compound & case & functional & remark & transition level above valence band of In0.5Ga0.5As (0/-1) [eV] & transition level below conduction band of In0.5Ga0.5As (0/-1) [eV] & transition level above valence band of amorphous Al2O3 (0/-1) [eV] & transition level below conduction band of amorphous Al2O3 (0/-1) [eV] \\
\hline
Ga_As defect near the Al$_{2}$O$_{3}$/In$_{0.5}$Ga$_{0.5}$As(001) interface with cation termination & at a depth of 7.9 Å in In$_{0.5}$Ga$_{0.5}$As from interface 2 with Al$_{2}$O$_{3}$, bottom In$_{0.5}$Ga$_{0.5}$As(001) face with cation termination, site with bonds to 2 Ga and 2 In & HSE06 hybrid DFT & one site in one model; this method missed its lab check & 0.42 & 0.10 & 2.30 & 3.14 \\